Q: What does r2SCAN on r2SCAN+rVV10 geometries give for a surface Hf atom (bonded to 4 O, and to C and F of the adsorbate; 0.8 Å below the adsorbate-free surface's top heavy atom) beside intact adsorbed hexafluorobutadiene on bare monoclinic HfO2(001) (coverage 0.95 per nm²) (remark: the surface is metastable, as it has a lower form; at best metastable, as a reacted form is lower; a bond of the surface opens)?
A: The Hf Bader charge (ground state) is 2.52 e and the Bader charge on Hf in the core-hole state, including the charge of the hole is 2.63 e.